Calculated properties

compound, space group, method, "κ_L along a at 300 K (HSE06, BTE) [W/(m·K)]", bb component of the lattice thermal conductivity tensor at 300 K (BTE with HSE06 force constants) [W/(m·K)], HSE06 lattice thermal conductivity κ_lat in the c direction at 300 K from the phonon Boltzmann equation [W/(m·K)], "phonon mean free path at 50% cumulative lattice thermal conductivity at 300 K (BTE, HSE06) [nm]", isotropic average of κ_l at 300 K in the absence of isotopic disorder (HSE06 Boltzmann transport calculation) [W/(m·K)], "4-phonon scattering normalised by total scattering for heat-transporting modes at 300 K (phonon Boltzmann equation, HSE06 hybrid DFT) [%]", expt.
fergusonite yttrium niobate, -, DFT-HSE06, 5.29, 3.78, 5.35, 12.4, 4.80, 7.7, -
boron oxide-I, -, DFT-HSE06, 8.69, 8.69, 3.57, 8.5, 7.21, 15.0, B2O3 (amorphous): thermal conductivity 0.58 W/(m K) (300 K)
La2Zr2O7 (lanthanum zirconate), Fd-3m, DFT-HSE06, 2.10, 2.10, 2.10, 23.5, 2.10, 16.3, "thermal conductivity 1.5 W/(m K), thermal conductivity 1.56 W/(m K) (pyrochlore)"
Hg2Mg3Se5, I-4m2, DFT-HSE06, 2.26, 2.26, 1.00, 13.9, 1.89, 28.0, -